A15 V3Co: theory against experiment

Lattice constant a
- calculated, DFT-r2SCAN: 4.616 Å
- calculated, DFT-PBE: 4.648 Å
- calculated, DFT-PBEsol: 4.59 Å
- expt.: 4.675 Å (cubic)
- expt.: 4.681 Å (A15)
- expt.: 4.676 Å (A15)
- expt.: 4.68 Å (A15)